Calculated properties

Crystal & Symmetry & Case & Theory & Remark & Formation energy [eV] \\
\hline
Y5Ga2Sn & Fmmm & neutral Sn vacancy, 32-atom cell, from the pure elements & r²SCAN+SOC & doubtful: it includes the strain energy of another functional's geometry & 4.04 \\
Ag$_8$Ca$_3$Ga & Cm, No. 8 & neutral Ga on the Ca site (GaCa) (next to 12 Ag and 4 Ca), 36-atom cell, from the pure elements & HSE & doubtful: it includes the strain energy of another functional's geometry & 0.61 \\
Ga$_2$InP$_3$ & C2, No. 5 & neutral In on the Ga site (InGa) (site 2 of 2), 36-atom cell, from the pure elements & r²SCAN & - & 0.40 \\
AsCuNa$_2$ & Cmcm, No. 63 & neutral Na vacancy (VNa), 32-atom cell, from the pure elements & PET-OMat-S (machine-learned potential) & - & 1.09 \\
HfNbNiSi$_2$ & C2/m, No. 12 & neutral native Hf interstitial (Hf$_\text{i}$), 30-atom cell, from the pure elements & HSE & doubtful: it includes the strain energy of another functional's geometry & 5.17 \\
Sr3CuSn3 & P-1 & neutral Sn vacancy (next to 3 Cu), 28-atom cell, from the pure elements & optPBE-vdW & doubtful: it includes the strain energy of another functional's geometry & 1.51 \\
Mo$_4$V$_3$ & R$\bar{3}$, No. 148 & neutral vanadium vacancy (Vac$_\text{V}$), 28-atom cell, Mo-rich & PET-MAD-S 1.6 (machine-learned potential) & - & 3.62 \\
Ca$_3$Pd$_2$ & P4/mbm, No. 127 & neutral interstitial B (B$_\text{i}$), 30-atom cell, Ca-rich & r²SCAN & - & 1.23 \\
F$_5$NiSc & C2/c, No. 15 & neutral interstitial He (He$_\text{i}$), 28-atom cell, from the pure elements & r²SCAN+rVV10 & not the ground state; doubtful: it includes the strain energy of another functional's geometry & 0.34 \\
InMn$_2$Pd$_4$Sn & R$\bar{3}$m, No. 166 & neutral Sn on the Pd site (SnPd) (next to 1 In, 4 Mn and 3 Sn), 32-atom cell, from the pure elements & HSE & doubtful: it includes the strain energy of another functional's geometry & 3.14 \\
Ga4N3P & I-42m & neutral N vacancy (site 2 of 2), 32-atom cell, from the pure elements & GGA-PBEsol & - & 2.22 \\
Ag$_3$Ba$_2$GaIn$_4$ & P$\bar{4}$m2, No. 115 & neutral Ba vacancy (VBa), 30-atom cell, from the pure elements & r²SCAN+SOC & doubtful: it includes the strain energy of another functional's geometry & 3.35 \\
Rh3Ni3Cu2Al8 & P4/mmm & neutral Ni-on-Cu antisite, 32-atom cell, from the pure elements & vdW-DF2 & doubtful: it includes the strain energy of another functional's geometry & -1.09 \\
Al$_3$N$_2$P & Cm, No. 8 & neutral Al vacancy (VAl) (site 2 of 6), 36-atom cell, from the pure elements & r²SCAN & - & 4.77 \\
Ba$_3$In$_7$Mg$_2$ & C2/m, No. 12 & neutral In vacancy (VIn) (7-fold site), 36-atom cell, from the pure elements & r²SCAN & - & 1.10 \\
Al$_3$Hf$_{12}$Sn & P4/mmm, No. 123 & neutral Hf vacancy (VHf) (site 1 of 5), 32-atom cell, from the pure elements & r²SCAN & - & 2.15 \\